When Au substituting for Ca in Ca2Ta2O7 [Fd-3m] (1 in 8) is calculated with vdW-DF-cx, the calculated largest gap near EF is 1.882 eV and the calculated energy separation between the highest filled and lowest empty states is 0.000 eV. We ran r2SCAN on neutral hydrogen at an interstitial site in Co3Se4O10Cl2 [C2/m] (periodic cell with 38 atoms) and found that its net spin magnetization integrated over the cell is 17 Bohr magnetons and its maximum atom-resolved spin moment is 2.624 Bohr magnetons. When selenium-site tellurium (site 2 of 2) in Hg4S3Se [P3m1] (1-in-6 replacement) is calculated with r2SCAN+D3(BJ), the ΔE_sub is 0.3 eV. When a neutral hafnium vacancy in Hf3Ta2Ga3 [P-31m] (periodic cell with 48 atoms) is calculated with r2SCAN, the mean density of states in a window of roughly ±0.4 eV centred on EF is 0.596 states/eV per atom. We ran TPSS on W2Mo4RuIr [Pmmm] and found that its mean density of states in a window of roughly ±0.4 eV centred on EF is 1.056 states/eV per atom. We ran HSE06 on a neutral gallium vacancy (site 1 of 2) in InGa4Te7 [Pmn2_1] (periodic cell with 24 atoms) and found that its calculated largest gap near EF is 0.450 eV and its calculated energy separation between the highest filled and lowest empty states is 0.000 eV. When a (100) slab of IrNi4 [I4/m] (8.4 Å thin film) is calculated with LDA, the mean density of states in a window of roughly ±0.2 eV centred on EF is 1.921 states/eV per atom. We ran r2SCAN+SOC on Si substituting for Ge in Mo4GaGeC2 [P-6m2] (1 in 4) and found that its mean density of states in a window of roughly ±0.4 eV centred on EF is 0.542 states/eV per atom. We ran MACE-MPA-0+D3(BJ) (machine-learned potential) on lithium peroxide [P-6m2] and found that its VRH shear modulus G is 34.77 GPa, its Hill-averaged Young's modulus is 88.91 GPa, its c11 is 167.4 GPa, its c12 is 59.72 GPa, its c13 is -4.29 GPa and its c33 is 171.3 GPa. When a (100) slab of Co4Ni3 [Immm] (3.6 Å thin film) is calculated with MEAM (force field), the specific surface energy is 2.0 J/m2. We ran HSE06 on gallium-site tin (site 1 of 2) in SrGa4O7 [C2/c] (1-in-8 replacement) and found that its calculated largest gap near EF is 3.679 eV and its calculated energy separation between the highest filled and lowest empty states is 0.000 eV. We ran TPSS on scandium-site hafnium in ScIn2AlN4 [Amm2] (1-in-4 replacement) (remark: doubtful: it includes the strain energy of another functional's geometry) and found that its ΔE_sub is 0.3 eV.